{"formula": "Ca5GaCl5", "sg": "C2/m", "xc": "r2SCAN+rVV10 shifted to the HSE06 gap", "static index of refraction (electronic only)": 2.56, "electronic part of the relative permittivity (εel)": 6.55, "index of refraction at 589 nm": 2.57, "optical anisotropy Δn in the long-wavelength limit": 0.120, "Δn(589 nm)": 0.303, "E_onset (direct absorption, α = 1/μm) [eV]": 1.23}
{"formula": "C₁₃H₆O₄S₅", "sg": "No. 8", "xc": "r2SCAN+rVV10 shifted to the HSE06 gap", "static index of refraction (electronic only)": 2.05, "electronic part of the relative permittivity (εel)": 4.21, "index of refraction at 589 nm": 2.21, "optical anisotropy Δn in the long-wavelength limit": 0.594, "Δn(589 nm)": 0.758, "Abbe coefficient": 5.8}
{"formula": "Cs₂NaNpCl₆", "sg": "No. 87", "xc": "r2SCAN+rVV10 shifted to the HSE06 gap", "static index of refraction (electronic only)": 1.65, "electronic part of the relative permittivity (εel)": 2.73, "index of refraction at 589 nm": 1.67, "optical anisotropy Δn in the long-wavelength limit": 0.020, "Δn(589 nm)": 0.025, "Abbe coefficient": 45}
{"formula": "Cs₂AgCrCl₆", "sg": "No. 164", "xc": "r2SCAN+U+rVV10 shifted to the HSE06 gap", "static index of refraction (electronic only)": 1.81, "electronic part of the relative permittivity (εel)": 3.28, "index of refraction at 589 nm": 1.85, "optical anisotropy Δn in the long-wavelength limit": 0.031, "Δn(589 nm)": 0.039, "Abbe coefficient": 24}
{"formula": "Cs₂LaPu₃O₁₂", "sg": "No. 12", "xc": "r2SCAN shifted to the HSE06 gap", "static index of refraction (electronic only)": 2.08, "electronic part of the relative permittivity (εel)": 4.31, "index of refraction at 589 nm": 2.18, "optical anisotropy Δn in the long-wavelength limit": 0.079, "Δn(589 nm)": 0.124, "E_onset (direct absorption, α = 1/μm) [eV]": 2.72}
{"formula": "Li₆ZnBr₈", "sg": "No. 225", "xc": "r2SCAN shifted to the HSE06 gap", "static index of refraction (electronic only)": 1.84, "electronic part of the relative permittivity (εel)": 3.39, "index of refraction at 589 nm": 1.87, "Abbe coefficient": 36, "E_onset (direct absorption, α = 1/μm) [eV]": 4.80, "calculated optical absorption onset relative to Eg [eV]": 0.12}
{"formula": "C10H8Cl3N3OS", "sg": "P-1", "xc": "r2SCAN+rVV10 shifted to the HSE06 gap", "static index of refraction (electronic only)": 2.01, "electronic part of the relative permittivity (εel)": 4.04, "index of refraction at 589 nm": 2.40, "optical anisotropy Δn in the long-wavelength limit": 0.703, "Δn(589 nm)": 1.452, "E_onset (direct absorption, α = 1/μm) [eV]": 2.24}
{"formula": "SnP₂O₇", "sg": "No. 2", "xc": "r2SCAN shifted to the HSE06 gap", "static index of refraction (electronic only)": 1.59, "electronic part of the relative permittivity (εel)": 2.52, "index of refraction at 589 nm": 1.60, "optical anisotropy Δn in the long-wavelength limit": 0.013, "Δn(589 nm)": 0.014, "Abbe coefficient": 72}